Calculated properties

## H-covered Ge(111), reaction SnH4(g) + H* → SnH3* + H2(g) (exchange with a surface group; the two bonds swap partners) at a surface Ge atom, 1.25 nm² cell
transition-state theory on RPBE//r2SCAN+rVV10 results
remark: not checked against measurements
log10 r (r in s⁻¹ per free site), from the gas phase at 1 Torr and 300 °C: -11.9
log10 r (r in s⁻¹ per free site), from the gas phase at 1 Torr and 400 °C: -9.6
log10 r (r in s⁻¹ per free site), from the gas phase at 1 Torr and 500 °C: -7.8

## vacuum-separated Hf₀.₅Zr₀.₅O₂ (100) slab containing 6 cation planes and constructed from the non-centrosymmetric orthorhombic structure (space group Pca2_1), spontaneous polarization along c, Hf/Zr/Hf/Zr plane sequence, top and bottom surfaces each with 1 HCl added per 26 Å²
r2SCAN+rVV10 results
remark: not checked against measurements
average bond length of 4-fold coordinated O at the negative polar surface: 2.18 Å
mean Bader charge on O atoms coordinated to 4 cations on the negatively poled surface: -1.34 e
mean bond length ⟨d⟩ between OH and its 2 cation neighbours on the face with negative bound charge: 2.13 Å
mean net charge from Bader analysis of OH with 2 cation neighbours on the polarisation's negative face: -0.68 e

## amorphous In-Ga-Zn oxide (In:Ga:Zn = 5:1:6), Zn atom (bonded to 4 O; to 5 O without the defect; 3.43 Å from the defect) at interstitial H (charge -1; as a hydroxyl; nearest metals In at 2.2 Å, Zn at 2.4 Å, Zn at 2.5 Å, In at 2.5 Å and In at 2.9 Å)
r2SCAN results
remark: such values missed their lab check; a learned potential made the glass; metals trap two of the electrons, and in HSE06 such forms are almost never as stable as charge +1; includes a lasting rearrangement of the glass
⁶⁷Zn quadrupole coupling constant (C_Q): -16.7 MHz
η (EFG): 0.58

## low-density a-InGaZnO₄ model with ρ = 4.75 g·cm⁻³, Ga atom (bonded to 5 O; 3.88 Å from the defect) at interstitial H (charge -1; as H on metal; nearest metals Ga at 1.5 Å, In at 3.0 Å, Ga at 3.2 Å, Ga at 3.4 Å and Ga at 3.5 Å)
r2SCAN results
remark: not checked against measurements; a learned potential made the glass; usually not the lowest form at this charge; without the cell's charged background, about 0.2 eV higher per unit of positive charge; with the core hole its sign may differ
Ga 1s binding energy shift in the initial-state approximation, relative to the Ga mean in the pristine film: -0.11 eV
initial-state contribution to the Ga 1s binding energy shift, referenced to the same atom with no defect present: -0.01 eV